When Ba substituting for Ca in Ca2Ni4InSb3 in C222 (1 in 6) is calculated with r²SCAN+SOC (remark: doubtful: it includes the strain energy of another functional's geometry), the energy of substitution is 0.23 eV.